Calculated properties

tetragonal Ba4Mn6BiSbAs6 in P4mm, #99
functional: r²SCAN
bulk modulus K: 46 GPa

rock-salt MgS in Fm-3m
functional: r²SCAN
bulk modulus K: 80 GPa
experiment: bulk modulus = 78.9 GPa